compound & symmetry & system & observed & functional & calculated band gap [eV] \\
\hline
orthorhombic WNb$_2$TaC$_4$ & Pmm2, #25 & - & - & GGA-PBE & 0.0 \\
hexagonal BN & - & uniaxial strain ε = -1% along [1$\bar{1}$00] & unstrained BN (hexagonal, P63/mmc): band gap 6.4 eV (approximate) & vdW-DF-C09 & 3.1 \\
hexagonal Ge$_3$Si$_3$N$_8$ & P$\bar{6}$, #174 & - & - & PBE0 & 5.2 \\
hexagonal MoSeTe & P$\bar{6}$m2, #187 & +1.2% biaxial strain parallel to (0001) & - & GLLB-SC & 0.6 \\